Calculated properties

tetragonal RhMgGe₄ in No. 140 was studied in r2SCAN, where its abs. cross section per particle volume (small sphere in water, 400–700 nm) equals 11 μm²/μm³ and its abs. cross section per particle volume (small sphere in water, 700–1350 nm) equals 3.7 μm²/μm³.